Simulation summary

Q: What does hybrid DFT (HSE06) give for monoclinic P$_{20}$S$_{3}$ (#7)?
A: The calculated direct band gap is 1.27 eV.